Simulation summary

Formula & Case & Theory & Remark & ⁷¹Ga quadrupole coupling constant (C_Q) [MHz] & Asymmetry parameter of the nuclear quadrupole interaction \\
\hline
amorphous InGaZnO4 (cooled at 270 K/ps) & Ga atom (bonded to 4 O; 3.65 Å from the defect) at an O vacancy holding one H (charge -1; as H on metal; the missing O was bonded to 2 In, 1 Ga and 1 Zn; nearest metals In at 1.9 Å, Ga at 1.9 Å, Zn at 2.0 Å, In at 2.7 Å and Ga at 3.6 Å) & r2SCAN & such values missed their lab check; a learned potential made the glass; it may ionize in a larger cell; metals trap two of the electrons, and in HSE06 such forms are almost never as stable as charge +1 & -15.1 & 0.21 \\